CrW2Se4S2 in Pc
functional: DFT-HSE06
theoretical energy gap: 0.0 eV

FeIrCuGa in F-43m
functional: DFT-r2SCAN
theoretical energy gap: 0.0 eV

Mn2SnS4 in Cmmm
functional: GW (G0W0 from r2SCAN)
theoretical energy gap: 1.4 eV

TlCuCr4Se8 in F-43m
functional: DFT-r2SCAN
theoretical energy gap: 0.0 eV

Nb3SBrCl6 in P3m1
functional: r2SCAN+rVV10
theoretical energy gap: 1.0 eV

Li4PrEr3Te8 in R-3m
functional: DFT-HSE06
remark: 4f levels left out
theoretical energy gap: 1.5 eV

CdCr2SnO6 in R3
functional: DFT-HSE06
theoretical energy gap: 3.6 eV

KPb2LaCl8 in Pmmm
functional: DFT-HSE06
theoretical energy gap: 4.3 eV

C9H10O3 in P21
functional: DFT-HSE06
theoretical energy gap: 4.6 eV

CsInIBr in Pm
functional: r2SCAN+rVV10
theoretical energy gap: 1.9 eV

V4O5F7 in P1
functional: DFT-HSE06
theoretical energy gap: 2.9 eV

Fe2(SeO3)3·H2O in P21/c
functional: DFT-HSE06
theoretical energy gap: 3.6 eV

Sr2Rh4IrSb3 in P-4m2
functional: DFT-r2SCAN
theoretical energy gap: 0.0 eV

Ba2Cu(AsO4)2 in P-1
functional: DFT-HSE06
theoretical energy gap: 4.1 eV

CaAg6Al4 in P-6m2
functional: DFT-r2SCAN
theoretical energy gap: 0.0 eV

In4Te3Se in Pmn21
functional: DFT-HSE06
theoretical energy gap: 0.5 eV

K4Br2ClF in Imma
functional: DFT-HSE06
theoretical energy gap: 5.5 eV

Ba2PdPoO6 in Fm-3m
functional: DFT-HSE06
theoretical energy gap: 0.7 eV

Mn2CrTiTe6 in R3
functional: DFT-HSE06
theoretical energy gap: 0.0 eV

C15H16N2O5 in P21
functional: DFT-HSE06
theoretical energy gap: 3.6 eV

K2PbCuF8 in P-1
functional: DFT-r2SCAN
theoretical energy gap: 1.9 eV

C6H6N9Na3O3 in P-62c
functional: DFT-HSE06
theoretical energy gap: 5.1 eV

TlCaScBr6 in P-31c
functional: DFT-HSE06
theoretical energy gap: 3.7 eV

Sr2NiAuN in P4/mmm
functional: DFT-r2SCAN
theoretical energy gap: 0.0 eV

CoNi6Ga in P4/mmm
functional: DFT-r2SCAN
theoretical energy gap: 0.0 eV

ScTaNi2Sn2 in R3m
functional: DFT-HSE06
theoretical energy gap: 0.6 eV

LiSrBiS3 in P21/m
functional: DFT-HSE06
theoretical energy gap: 2.5 eV

3R-NbS2 in R3m
functional: DFT-HSE06
theoretical energy gap: 0.6 eV
measured: NbS2 (phase not stated): band gap = 0 eV (a metal, no gap)

C11H14Ag2I3NS2 in P-1
functional: DFT-HSE06
theoretical energy gap: 3.0 eV

NiPt in C2/m
functional: DFT-HSE06
theoretical energy gap: 0.0 eV
measured: Pt0.5Ni0.5 (alloy, disordered fcc, Fm-3m): band gap = 0 eV (a metal, no gap)

MgRh2Sn2 in P4/mbm
functional: DFT-r2SCAN
theoretical energy gap: 0.0 eV

Na4CdH6 in Cc
functional: DFT-HSE06
theoretical energy gap: 5.1 eV